DFT results

According to one-shot HSE06 on r²SCAN+rVV10 orbitals and geometries, a free-standing (011) film of 8 cation layers cut from polar orthorhombic (Pca21) HfO2 (polar axis c, with 3 × (O replaced by 2 F) on each face per 37 Å² cell) (remark: not checked against measurements; includes the effect of the field from its faces' net charge; the bare film is only metastable) has a total-energy change per oxygen atom of the bare film replaced by 2 F, with uptake of HF and release of H2O (exothermic if negative) of -1.872 eV.
At the PBEsol on r²SCAN+rVV10 geometries level, a Pca2_1 ZrO2 (101) slab in vacuum (8 cation layers) (polar axis c, surface O→N exchange of 1 × (3 → 2) per face per 37 Å² cell, ±P faces named from the cut) (remark: not checked against measurements; the film left that phase as it relaxed, and what it became depends on the search; the bare film is only metastable) shows a ΔE_rxn for the bare film reacting with NH3 to release H2O, per 3 O exchanged for 2 N (negative = exothermic) of 3.552 eV.
According to r²SCAN+rVV10, an M-phase (P21/c) Hf0.5Zr0.5O2 (-101) film with 8 layers of metal ions and vacuum on both sides (layered Hf/Zr ordering, 1 adsorbed NH3 per face, 35 Å² surface cell) (remark: not checked against measurements) has an E_ads per NH3 on the clean slab (negative if exothermic) of -1.334 eV.